crystal, symmetry, system, observed, functional, result
VMnB₂, Cc, -, -, DFT (r2SCAN), volume 8.7 Å³/atom
Cs₂Mg(TeO₃)₂, P3̄m1, -, -, r2SCAN+rVV10, formation energy per atom -1.73 eV per atom
H₃AsO₄, P1, nonmagnetic calculation, H3AsO4 (phase not stated): formation enthalpy -906.3 kJ/mol (298 K), r2SCAN+rVV10, formation energy per atom -1.14 eV per atom
Ta₄CrB₃, I4/mcm, -, -, DFT (r2SCAN), formation energy with respect to competing phases 25 meV atom⁻¹; DOS at EF 0.29 per eV per atom
Li₃CoS₄, P4̄3m, -, -, hybrid DFT (HSE06), theoretical minimum direct band gap 2.22 eV
LiZn₂BO₄, I4̄, -, -, DFT (r2SCAN), formation energy per atom -2.05 eV per atom
RbPCl₆, R3̄m, -, -, r2SCAN+rVV10, net magnetization 0.00 μB per atom
RbFeTe₂, F222, transition: Néel, -, r2SCAN+U linear response, mean-field T_N from linear-response exchange constants 1157 K; θCW (linear response) -1142 K; magnon band width W_mag (linear-response method) 140 meV; spin-wave velocity (linear response) 63.7 km s⁻¹
MgPd₂H, P6₂22, -, -, DFT (r2SCAN), formation energy per atom -0.44 eV per atom
strontium magnesium tetrafluoride (SrMgF₄), Cmc2₁, -, -, PBE0, formation energy per atom -3.88 eV per atom
ordered Zr₀.₅Ti₀.₅F₃, Fm3̄m, -, -, hybrid DFT (HSE06), formation energy per atom -3.70 eV per atom
indium oxide chloride (InOCl), Pmmn, -, -, r2SCAN+rVV10, volume 19.4 Å³/atom
CaFeRhAs2, I-4m2, -, -, DFT (r2SCAN), formation energy per atom -0.68 eV per atom
BaCo(CO₃)₂, R3̄m, -, -, PBEsol+U+V, fraction of d character at the top of the valence band in PBEsol+U+V 1 %; mean Hubbard parameter U from linear-response calculations 8.52 eV; average metal–ligand intersite Hubbard V from linear response 1.41 eV
NaAg₃Te₂, P321, -, -, r2SCAN+rVV10, density ρ 6.26 g/cm³; cohesive energy per atom 2.90 eV per atom
CsCaSb, P4/nmm, -, -, r2SCAN+rVV10, net magnetization 0.00 μB per atom